Calculated properties

monoclinic BaBiO3 (space group C2/m), +3% biaxial strain in the (100) plane, other dimensions held; PBE; energy relative to the unstrained structure: 21.98 meV/atom; average in-plane normal stress (+ tensile, − compressive): 6.544 GPa
zinc-blende Si₀.₅Ge₀.₅; HSE06; computed minimum vertical band gap: 2.045 eV
AlBN₂ (space group P3m1, trigonal); PBEsol; average volume per atom: 8 Å³ per atom
N₆Nb₅Zr (space group R32, rhombohedral); PBEsol; ΔE_f: -1.4 eV per atom
N₅Ta₄W (space group P6̄m2, hexagonal); r2SCAN; mass density: 15.16 g/cc; mean distance to the closest neighbouring atom: 2.215 Å; lattice parameter along the a axis: 2.933 Å; c-axis lattice parameter: 14.37 Å; average W-site bond length (6 nearest neighbors): 2.195 Å
C₂Ge₂PbSi₃ (space group Cm, monoclinic); PBEsol; ΔE_f: 0.3 eV per atom
Cu₂OSe (space group P6̄m2, hexagonal), at 6 GPa; PBE; lattice parameter along the a axis: 3.755 Å; c-axis lattice parameter: 14.82 Å; mass density: 6.112 g/cc; mean distance to the closest neighbouring atom: 2.022 Å; mean radius of the first coordination shell around the oxygen site: 2.105 Å
EuMg2Bi2 (space group P-3m1); PET-OMat-S (machine-learned potential); ΔE_f: -0.5 eV per atom